SrAl2TiO6 (No. 155), at 6 gigapascals
functional: DFT (PBEsol)
remark: doubtful
me*: 2.73 m0

Sr2OI2 (No. 65)
functional: DFT (PBE)
me*: 0.65 m0

Pb2SnHfO6 (No. 123)
functional: optB88-vdW
me*: 0.29 m0

ordered Mg0.5Zn0.5O (No. 166)
functional: revPBE+D3(BJ)
me*: 0.29 m0

Sr3O2Se (No. 139)
functional: DFT (PBEsol)
me*: 0.36 m0

defect chalcopyrite ZnGa2Se4 (No. 82), (001) in-plane biaxial strain of +2%, no out-of-plane cell relaxation
functional: DFT (PBEsol)
me*: 0.13 m0

defect chalcopyrite ZnGa2S4 (I-4)
functional: AM05
me*: 0.23 m0

chalcopyrite ZnSiAs2 (No. 122), (100)-plane biaxial strain: -3%
functional: mBJ
me*: 0.38 m0

Al2SiO5 (No. 58), uniaxial [001] strain of +3%
functional: DFT (PBEsol)
me*: 0.43 m0

La2SiGeO7 (No. 8)
functional: AM05
me*: 0.52 m0

Sb2S3, sheet
functional: PBE+D4
me*: 0.20 m0

Li8PbO6 (No. 148), uniaxial [0001] strain of -0.8%
functional: r2SCAN meta-GGA
me*: 0.72 m0

WSeS (No. 187), (0001)-plane biaxial strain: +2.4%
functional: PBE+D3(BJ)
me*: 0.42 m0

PbSnO2 (No. 99)
functional: rev-vdW-DF2
me*: 0.29 m0

ordered Cd0.25Hg0.75Cl2 (No. 111)
functional: PBEsol+D3(BJ)
me*: 0.33 m0

CaHf2O5 (Cmcm), +0.75% biaxial strain in the (001) plane
functional: DFT-LDA
me*: 1.80 m0

TiGe3O8 (No. 12), (010)-plane biaxial strain: -1%
functional: DFT (PBEsol)
me*: 1.25 m0

hexagonal InGaO3 (No. 194)
functional: RPBE
me*: 0.20 m0

Sc2InAlN4 (Cmmm), -1% uniaxial strain along [100]
functional: DFT (PBE)
remark: doubtful
me*: 0.29 m0

TaSbO5 (I4mm)
functional: DFT (PBE)
me*: 0.84 m0

Pb2TiSnO6 (No. 99)
functional: DFT (PBEsol)
remark: doubtful
me*: 0.77 m0

2H delafossite AgInO2, (0001)-plane biaxial strain: -2%
functional: DFT (PBE)
remark: doubtful: the gap is so narrow that the bands may be inverted
me*: 0.27 m0

ordered Cs0.5Li0.5I (No. 164)
functional: DFT (PBEsol)
me*: 0.32 m0

TiO2 (No. 137)
functional: r2SCAN meta-GGA
me*: 0.79 m0
experimental value: TiO2 (anatase, I41/amd): electron mass = 1 m_e (approximate)

Pb3ZrHfSnO9 (Pm), +1% uniaxial strain along [100], other dimensions held
functional: DFT (PBEsol)
remark: doubtful
me*: 0.38 m0

SrFI (No. 194)
functional: revPBE
me*: 0.38 m0

GeSi2O6 (No. 5)
functional: DFT (PBE)
me*: 0.54 m0

spinel Sn3N4 (No. 227), at 6 gigapascals
functional: DFT (PBE)
me*: 0.11 m0

SD-Li2PNO2, (010)-plane biaxial strain: +3%
functional: DFT (PBE)
me*: 0.58 m0

Sr2TiPbO6 (No. 123)
functional: revPBE
remark: doubtful: the gap is so narrow that the bands may be inverted
me*: 0.19 m0

PdAs6H12O4 (C2/m)
functional: DFT (PBEsol)
me*: 1.30 m0

cubic perovskite CsCdF3 (Pm-3m)
functional: r2SCAN meta-GGA
me*: 0.42 m0